Compound  Case  Functional  Remark  A_iso(¹³C) [MHz]  b(¹³C) (where A∥ = a + 2b) [MHz]
4H-SiC  carbon divacancy (V_C–V_C), 4H polytype, charge +1, spin 1/2, on the hexagonal site of C and the quasi-cubic site of C, about Cs symmetry, nucleus: C with 4 Si at 1.86 to 1.90 Å, 1.86 Å from the atom with the most spin, mean of 2 alike  r2SCAN on HSE06 geometries  in a test radical the isotropic part was over 25% off the all-electron value  31.0  5.69